Calculated properties

slab model of the orthorhombic Pbcn HfO2 (111) surface (free-standing, 5 cation layers), both surfaces with 2 × (2 F in place of one O) per 48 Å² cell each, indexed to a 4.9 Å × 5.7 Å × 5.2 Å cell by PBEsol on r2SCAN+rVV10 geometries (remark: not checked against measurements; the bare film is only metastable) -> oxygen-to-fluorine substitution energy of the bare film per O replaced by 2 F (reactant HF, byproduct H2O, negative if favorable) -2.327 eV
a free-standing (111) film of 5 cation layers cut from non-polar orthorhombic (Pbcn) ZrO2, indexed on a 5.0 × 5.6 × 5.2 Å cell, with 2 × (O replaced by NH) on each face per 48 Å² cell by LDA on r2SCAN+rVV10 geometries (remark: not checked against measurements; the Pbcn crystal isn't quite a minimum; the bare film is only metastable; it may have no barrier to the lower form; only metastable) -> surface functionalization energy per O replaced by NH (from the bare film, reactant NH3, byproduct H2O, negative if downhill) 1.147 eV
isolated slab with 6 metal-atom layers built from bulk ferroelectric Pca21 Hf0.5Zr0.5O2 in the (101) orientation, c-axis polarization, alternating hafnium and zirconium planes, uptake of 3 H2O per face, negative face gaining 1 H⁺ from the positive face, both per 37 Å² cell by r2SCAN+rVV10 (remark: not checked against measurements; the bare film is only metastable) -> ΔE per cell for H2O uptake by the bare film (ΔE < 0 is favorable) -10.315 eV